compound & case & method & remark & dissociation energy at 0 K [eV] \\
\hline
removal of one chlorine atom from an isolated TeCl$_{4}$ molecule to leave TeCl$_{3}$ & - & PBE0-D3(BJ)//ωB97X-D3(BJ) & not checked against measurements & 2.47 \\
the gas-phase dissociation SbH2Me → SbH2 + CH3 & - & r²SCAN-D4//ωB97X-D3(BJ) & not checked against measurements & 2.18 \\
the gas-phase dissociation AlCl2(dmp) → AlCl(dmp) + Cl & dmp: 3-dimethylaminopropyl & ωB97M-V//ωB97X-D3(BJ) & not checked against measurements & 5.55 \\
the gas-phase dissociation AlCl2(OEt) → AlCl2 + OEt & - & PBE0-D3(BJ)//ωB97X-D3(BJ) & not checked against measurements; a structure keeps a stray imaginary mode & 4.52 \\
gas-phase dissociation HCOOMe → CH2OCHO + H & parent molecule: methyl formate & CCSD(T)//ωB97X-D3(BJ) & not checked against measurements & 4.23 \\
gas-phase dissociation ScCl3(OMe2) → ScCl2(OMe2) + Cl & - & B2GP-PLYP-D3(BJ)//ωB97X-D3(BJ) & not checked against measurements & 5.31 \\
the gas-phase dissociation Co(allyl)(CO)3 → Co(allyl)(CO)2 + CO & - & r²SCAN-D4//ωB97X-D3(BJ) & not checked against measurements & 1.35 \\
gas-phase dissociation Cu(nacnac)(CO) → Cu(CO) + nacnac & nacnac: N,N'-dimethyl-2,4-pentanediiminato & B2GP-PLYP-D3(BJ)//ωB97X-D3(BJ) & not checked against measurements; spin-contaminated & 4.95 \\